La in place of Si in the a-SiO2 stack between TaN(001) electrodes, with an added 4.0 O/nm² (4-fold O-coordinated site in a-SiO2, 9.6 Å from the electrode's outermost plane at interface 1, 8.0×10¹³ cm⁻²) was studied in LAK (remark: one site in one model; the defect moves or rebonds away from this site), where its charge state at the electrode's Fermi level equals -1 e, its number of Bader electrons that the electrode gains from the defect equals -0.41 and its Bader charge of the La atom equals 2.24 e.

Within DFT-r2SCAN, La on Hf's site in a stack of amorphous HfO2 and amorphous SiO2 between TiN(001) electrodes with 1.7 more O per nm² (5.9 Å from the electrode's outer plane at interface 1 (with the amorphous HfO2), in the amorphous HfO2, at a site bonded to 7 O, 8.6×10¹³ per cm²) (remark: one site in one model; includes another atom's leaving its site) is found to have a charge state at the electrode's Fermi level of -1 e, a number of Bader electrons that the electrode gains from the defect of -0.40, a Bader charge of the La atom of 2.17 e and a length of the La atom's shortest bond, to O of 2.230 Å.